a-SiO2 slab with 4.1 surface OH per nm², pentakis(dimethylamido)tantalum adsorbed, A = 1.45 nm² per cell
functional: transition-state theory on optB88-vdW//r²SCAN+rVV10
remark: not checked against measurements; one patch of a glass that a learned potential made; the slab has a lower form
Arrhenius parameter Ea of molecular desorption at 250 °C: 1.41 eV
log10 of the rate coefficient for molecular desorption in s⁻¹ at 150 °C: 2.9
log10 of the rate coefficient for molecular desorption in s⁻¹ at 250 °C: 6.1
log10 of the rate coefficient for molecular desorption in s⁻¹ at 350 °C: 8.3
log10 of the rate coefficient for molecular desorption in s⁻¹ at 450 °C: 9.9

W(110)-(2×1)-O (0.5 ML, threefold hollow sites), MoF6 adsorbed, A = 1.13 nm² per cell
functional: transition-state theory on optB88-vdW//r²SCAN+rVV10
remark: not checked against measurements; includes a rearrangement of the surface
Arrhenius parameter Ea of molecular desorption at 250 °C: 1.24 eV
log10 of the rate coefficient for molecular desorption in s⁻¹ at 150 °C: 2.2
log10 of the rate coefficient for molecular desorption in s⁻¹ at 250 °C: 5.0
log10 of the rate coefficient for molecular desorption in s⁻¹ at 350 °C: 6.9
log10 of the rate coefficient for molecular desorption in s⁻¹ at 450 °C: 8.3